First-principles data

Sr2Ca2MgCdAs2Sb2 (Cm, No. 8) by r2SCAN meta-GGA → formation energy -1.15 eV/atom
SbAsV2O8 (P2, No. 3) by r2SCAN meta-GGA → formation energy -2.00 eV/atom
lead mercury zinc sulfide (PbHg2ZnS4) (Pmm2, No. 25) by rVV10 → formation energy -0.41 eV/atom
intermetallic Ti2RhPtGa2 (P-6m2, No. 187) by HSE06 hybrid DFT (remark: doubtful: it includes the strain energy of another functional's geometry) → formation energy -0.91 eV/atom